Computed values

Task: estimate the GFN1-xTB (tight binding) result for a neutral Ge-site vacancy (V_Ge) (site 8 of 10) in C1 Ge10 Si1 (Cm) (36-atom supercell).
Answer: N(E) within ~0.4 eV of EF 0.217 states/eV per atom

Task: estimate the r2SCAN meta-GGA result for Au1 Br2 Cl1 K3 Rb1 (Pm).
Answer: mean separation ⟨d⟩ between rubidium and its 6 closest neighbors 3.371 angstrom and mean separation ⟨d⟩ between potassium and its 6 closest neighbors 3.297 angstrom

Q: What does r2SCAN meta-GGA give for a (010) film of O1 Zr2 (t ≈ 8 Å, outermost Zr atoms replaced with Ti)?
A: The calculated bandgap is 0.00 eV.

Q: What does r2SCAN meta-GGA give for C1 Cl1 O2 Pb1(110) surface (C2/m) (12.4-Å-thick slab)?
A: The calculated minimum vertical band gap is 3.588 eV.

Task: estimate the r2SCAN meta-GGA result for Pb at the Sb position (Pb_Sb) (site 1 of 2) in Ca8 Sb5 Te1 (I-4) (1 of 10 replaced).
Answer: cell parameter a 9.505 angstrom, cell length c 9.480 angstrom, doped-site bond distance d_avg, averaged over the 8 nearest neighbours 3.367 angstrom and relative change in mean atomic volume 0.648 %

Task: estimate the DFT-LDA result for the (100) surface of PtSn4 (P4/nbm) (9.7 Å film).
Answer: N(E) within ~0.2 eV of EF 0.420 states/eV per atom

Task: estimate the vdW-DF result for a sheet of As1 P1 (C2/m) (2 layers thick).
Answer: VBM depth below vacuum 5.18 eV

Q: What does HSE06 hybrid DFT give for a neutral I vacancy in KICl2 (C2/c) (32-atom cell)?
A: The calculated width of the largest electronic gap close to EF is 3.100 eV, the calculated electronic gap between occupied and empty levels is 0.067 eV and the highest spin magnetic moment among all atomic sites is 0.135 Bohr magnetons.